Computed values

Calculations on an In atom (bonded to 4 O at 2.02 to 2.07 Å) in amorphous InGaZnO4 of low density (5.53 g/cm³) (defect-free, quenched sample 8) with DFT (r2SCAN) (remark: such values missed their lab check, which had only other elements; a learned potential made the glass) yield a C_Q(¹¹⁵In) of 139 MHz and a quadrupolar asymmetry of 0.45.